{"formula": "freestanding (210) film of orthorhombic TiO₂ (brookite, space group Pbca) with a thickness of 4 cation layers", "case": "indexed on a 9.2 × 5.4 × 5.1 Å cell, with 7 H2O taken up on each face per 73 Å² cell", "xc": "r2SCAN+rVV10", "remark": "not checked against measurements", "mean metal–ligand bond length of surface OH species attached to 2 metal centres [Å]": 1.98, "average Bader charge on surface OH groups coordinated to 2 metal atoms [e]": -0.60, "⟨q_Bader⟩ of surface H₂O not bound to cations [e]": 0.01, "mean H₂O–cation bond distance for surface H₂O with 1 cation neighbour [Å]": 2.16, "avg. H₂O Bader charge (at the surface, bound to 1 cation) [e]": 0.03}
{"formula": "free-standing ZrO₂ slab (parent phase: polar orthorhombic Pca21, orientation: (101), cation layers: 8)", "case": "polar axis c, with 1 HCl taken up on each face per 37 Å² cell, faces named by its polarization as cut", "xc": "r2SCAN+rVV10", "remark": "not checked against measurements; the film left that phase as it relaxed, and what it became depends on the search", "mean distance from OH to its 2 neighboring cations at the surface with negative polarization charge [Å]": 2.18, "average net Bader charge of 2-fold cation-coordinated OH at the negative polar surface [e]": -0.70}
{"formula": "a free-standing (111) film of 5 cation layers cut from monoclinic (P21/c) Hf0.5Zr0.5O2", "case": "Hf and Zr in alternate planes, with 3 HCl taken up on each face per 49 Å² cell", "xc": "r2SCAN+rVV10", "remark": "not checked against measurements", "mean metal–ligand bond length of surface OH species attached to 2 metal centres [Å]": 2.11, "average Bader charge on surface OH groups coordinated to 2 metal atoms [e]": -0.68, "mean metal–ligand bond length of surface OH species attached to 3 metal centres [Å]": 2.20, "average Bader charge on surface OH groups coordinated to 3 metal atoms [e]": -0.67}